DFT results

When Ni2RuWRe2O12 (space group Cmmm) is calculated with r²SCAN, the volume is 10.7 Å³/atom.
We ran HSE06 with spin-orbit coupling where it matters, at 300 K on CdZn7Se8 (space group F-43m) and found that its density-of-states mass of the holes in HSE06 is 1.09 mₑ.
We ran HSE on ilmenite-type magnesium metastannate and found that its computed least direct gap is 4.73 eV and its computed band gap with spin-orbit coupling is 4.52 eV. In experiments on MgSnO3 (phase not stated), the optical gap is 3.38 eV (film, direct allowed, spray-deposited from 1:1 Mg:Sn solution, annealed at 500 C, Tauc plot).
We ran HSE on WLa6O12 (space group R-3) and found that its net magnetic moment is 0.00 μB/atom.
We ran r²SCAN on Sb2O3 (space group Fd-3m) and found that its electronic permittivity by r2SCAN is 4.44.
When BiYK2Te4 (100) (space group P2/m) is calculated with r²SCAN+rVV10, the surface energy is 0.49 J/m2.
We ran HSE on MgTl2B4O10 (space group P2_1/c) and found that its computed least direct gap is 2.91 eV.
We ran HSE on MgPH (space group P4_2/mbc) and found that its formation energy is -0.41 eV/atom.
We ran r²SCAN on the (101) surface of Pd5Pb3 (space group Pmmn) and found that its surface energy is 0.83 J/m2.
We ran r²SCAN on K17Na12 (space group I-43m) and found that its shear modulus is 2 GPa and its Young's modulus is 5 GPa.
When carbon on the nitrogen site (CN) in laughing gas (space group Pnma) is calculated with the study of a defect (r²SCAN+rVV10, against HSE06's band edges), the defect's formation energy in mid-gap, under the growth that favours it is 4.13 eV.
We ran r²SCAN on ordered Cs0.5Na0.5Sn0.25Si2.75As2.5P0.5 (space group Pm) and found that its density is 3.29 g/cm³, its energy above competing phases is 14 meV/atom and its cohesive energy is 3.65 eV/atom.